CaInBr6 (space group Fm-3m, No. 225) by r²SCAN+D3(BJ) => density of states within about 0.2 eV of the Fermi level 1.063 states/eV per atom
AuNiSn2 (space group P3m1, No. 156), using the AuNiIn2 cell parameters by DFT (PBEsol) => density of states within about 0.2 eV of the Fermi level 0.451 states/eV per atom
SeTe (space group C2/m, No. 12), under biaxial strain of -2% in the (001) plane by r²SCAN+D3(BJ) => density of states within about 0.2 eV of the Fermi level 0.248 states/eV per atom, mean Fermi velocity 8.139 10⁵ m/s, energy relative to the unstrained cell 4.938 meV/atom, mean in-plane stress, positive in tension -1.359 GPa
Al5Sb4As (space group R-3m, No. 166) by LAK => density of states within about 0.2 eV of the Fermi level 0.417 states/eV per atom
NbV5 (space group Cmmm, No. 65) by DFT-LDA => density of states within about 0.2 eV of the Fermi level 1.675 states/eV per atom
Pd5AuBi (space group P4/mmm, No. 123) by DFT-LDA => density of states within about 0.2 eV of the Fermi level 0.653 states/eV per atom
Co3Ga2 (space group P4/mmm, No. 123) by DFT-LDA (remark: doubtful) => density of states within about 0.2 eV of the Fermi level 0.946 states/eV per atom, spin polarisation near the Fermi level -29.21 %
YGe2 (space group Cmcm, No. 63) by DFT (PBEsol) => density of states within about 0.2 eV of the Fermi level 0.417 states/eV per atom